Task: estimate the DFT (LDA) result for a neutral titanium interstitial (Ti_i) in spinel CdIn2O4 in Fd-3m (28-atom host supercell).
Answer: calculated gap between filled and empty levels 0.000 eV

Q: What does MACE-MPA-0 (machine-learned potential) give for a bismuth atom occupying a tin lattice site (Bi_Sn) (4-fold site) in Sr2Zn4GaSn3 in P-4m2 (1 of 12 replaced)?
A: The substitution energy is 0.3 eV.